DFT results

Task: estimate the HSE06 on r2SCAN geometries result for a Ga atom (bonded to 4 O; 2.46 Å from the defect) at interstitial H (charge -1; as a hydroxyl; nearest metals Ga at 2.5 Å, Ga at 2.8 Å, Ga at 2.8 Å, Ga at 2.8 Å and Zn at 3.2 Å) in amorphous Ga-Zn oxide (Ga:Zn = 5:1) (remark: such values missed their lab check; a learned potential made the glass; metals trap two of the electrons).
Answer: ⁷¹Ga QCC (C_Q) -23.3 MHz

Q: What does PW6B95-D3(BJ)//ωB97X-D3(BJ) give for the gas-phase insertion MoHCp(CO)3 + SiF2 → Mo(SiHF2)Cp(CO)3 (remark: the same calculation in ωB97M-V missed its lab check on activation energies; part of the path wasn't followed, so the barrier may be higher)?
A: The singlet TS enthalpy at 298 K with respect to the isolated reactants is 78.1 kJ/mol.